- amorphous HfO2 surface with an OH density of 6.7 nm⁻², reaction ZrCl4 → ZrCl3* + Cl*, supercell area 1.19 nm², p_gas = 10 Pa: transition-state theory on r²SCAN+rVV10 (remark: this method missed its lab check on sticking probabilities; includes a surface proton's move; one patch of a glass that a learned potential made; the product can fall back, so it assumes a further step that takes 1 s) log10 of the net rate per site in s⁻¹, ignoring competing reactions (150 °C) -4.4, log10 of the net rate per site in s⁻¹, ignoring competing reactions (250 °C) -3.4, log10 of the net rate per site in s⁻¹, ignoring competing reactions (350 °C) -2.8, log10 of the net rate per site in s⁻¹, ignoring competing reactions (450 °C) -2.3